DFT results

- ordered Al<sub>0.25</sub>In<sub>0.5</sub>Ga<sub>0.25</sub>P<sub>0.25</sub>As<sub>0.75</sub> (space group Cm): r2SCAN0 calculated band gap 2.0 eV
- HfCu2 (space group P6/mmm), (10-11) surface, 20.1 Å film: r2SCAN+SOC calculated band gap 0.0 eV
- RhAuIn<sub>4</sub> (space group P4/mmm): DFT-r2SCAN calculated band gap 0.0 eV
- Ni<sub>3</sub>Ag<sub>3</sub>Sn<sub>2</sub>(11-20) surface (space group R-3m), 4.3 Å slab: DFT-r2SCAN calculated band gap 0.0 eV
- Sc<sub>5</sub>Ru<sub>4</sub>Pt(101) surface (space group P4/mmm), 9.4 Å slab: DFT-HSE06 calculated band gap 0.0 eV
- Mn<sub>5</sub>Os (space group P1): DFT-HSE06 (remark: doubtful: it relaxed to a cell whose proportions differ from the given one's by over 8%) calculated band gap 0.0 eV
- Rh<sub>2</sub>B (space group Pnnm): DFT-PBEsol calculated band gap 0.0 eV
- Ti<sub>4</sub>Mo<sub>3</sub> (space group C2/m): DFT-r2SCAN calculated band gap 0.0 eV